DFT results

* the reaction CH3CH(CH3)CH(CH3)CH3* → CH3CH(CH3)C(CH3)CH3* + H* on Ru(10-11): optB88-vdW//rev-vdW-DF2 (remark: the same calculation in rev-vdW-DF2 missed its lab check) reaction barrier measured from the adsorbed reactant 0.88 eV, transition-state energy referenced to the vapour-phase reactant 0.00 eV
* elementary step AlF3* + * → AlF2* + F* on Mo(110): RPBE//rev-vdW-DF2 reaction barrier measured from the adsorbed reactant 0.56 eV, transition-state energy referenced to the vapour-phase reactant -0.73 eV